DFT results

Li$_{2}$RaGeSe$_{4}$ (I$\bar{4}$2m, No. 121) / r2SCAN+D3(BJ)-ATM / formation energy from the elements: -1.3 eV/atom
GaB$_{3}$As$_{3}$Sb (Cm, No. 8) / GGA-PBEsol / formation energy from the elements: 0.2 eV/atom
ordered GeS$_{0.5}$Te$_{1.5}$ (Cm, No. 8) / PET-MAD-S 1.6 (machine-learned potential) (remark: doubtful: it includes the strain energy of another functional's geometry) / formation energy from the elements: -0.1 eV/atom
SrCdO2 (P4/mmm) / r2SCAN+D3(BJ)-ATM / formation energy from the elements: -2.1 eV/atom
ordered Cd$_{0.2}$Zn$_{0.8}$S$_{0.2}$Se$_{0.8}$ (Imm2, No. 44) / GGA-PBEsol / formation energy from the elements: -0.7 eV/atom
HfZr3Mo6Cr2 (R3m) / MACE-MPA-0 (machine-learned potential) / formation energy from the elements: -0.1 eV/atom
BaSrPBr (R3m, No. 160) / GGA-PBEsol / formation energy from the elements: -1.6 eV/atom
LaPdSn (P6$_{3}$/mmc, No. 194) / GGA-PBEsol / formation energy from the elements: -0.9 eV/atom
SnWS4 (Cm) / r2SCAN+rVV10+SOC / formation energy from the elements: -0.4 eV/atom
SrMgSi$_{3}$ (I$\bar{4}$m2, No. 119) / HSE06 (remark: doubtful: it includes the strain energy of another functional's geometry) / formation energy from the elements: -0.1 eV/atom
Cs2RuCl6 (Fm-3m) / GGA-PBEsol / formation energy from the elements: -1.3 eV/atom
CsAlS$_{2}$ (Ama2, No. 40) / LDA+SOC (remark: doubtful: it includes the strain energy of another functional's geometry) / formation energy from the elements: -1.4 eV/atom
ordered Sc$_{2}$In$_{0.5}$Ga$_{0.5}$N (P$\bar{6}$m2, No. 187) / HSE06 / formation energy from the elements: -1.3 eV/atom
Ta$_{2}$Se$_{5}$ (C2/m, No. 12) / GGA-PBEsol / formation energy from the elements: -0.3 eV/atom
CaZnO$_{2}$ (Cmcm, No. 63) / GGA-PBEsol / formation energy from the elements: -2.2 eV/atom
MgLaZnIn$_{2}$ (I$\bar{4}$m2, No. 119) / GGA-PBEsol / formation energy from the elements: -0.3 eV/atom
Zr$_{4}$PtGa (I422, No. 97) / LDA / formation energy from the elements: -0.6 eV/atom
Ca$_{2}$PbBr$_{6}$ (C2/m, No. 12) / r2SCAN+rVV10 / formation energy from the elements: -2.1 eV/atom
CaI$_{2}$ (P4$_{2}$/mnm, No. 136) / PET-MAD-S 1.6 (machine-learned potential) / formation energy from the elements: -2.0 eV/atom [experimental value: CaI2 (P-3m1): formation enthalpy = -533.5 kJ/mol (single crystal, 298 K)]
CaTl$_{2}$SiSe$_{4}$ (I$\bar{4}$2m, No. 121) / HSE06 / formation energy from the elements: -0.9 eV/atom
HZnOF (Pnma, No. 62) / TPSS (remark: doubtful: it includes the strain energy of another functional's geometry) / formation energy from the elements: -1.6 eV/atom
Ca$_{2}$LaTaSe$_{6}$ (R$\bar{3}$, No. 148) / GGA-PBEsol / formation energy from the elements: -1.4 eV/atom
SbTaO4 (I41/a) / GGA-PBEsol / formation energy from the elements: -2.1 eV/atom
Ca$_{3}$Al$_{4}$Ga$_{2}$ (P$\bar{6}$2m, No. 189) / GGA-PBEsol / formation energy from the elements: -0.4 eV/atom